First-principles data

Formula & Space group & Case & Theory & Remark & γ_surf [J/m²] \\
\hline
Cu2HfGa(11-20) surface & P6_3/mmc & - & r2SCAN meta-GGA & - & 1.93 \\
KSnTe2 & I4/mcm & (110) surface & r2SCAN meta-GGA & perhaps lowered by a distortion & 0.18 \\
ScCo2Ge & Fm-3m & (331) surface & r2SCAN meta-GGA & - & 1.86 \\
LaSc2Si4 & Immm & (112) surface & r2SCAN meta-GGA & - & 1.01 \\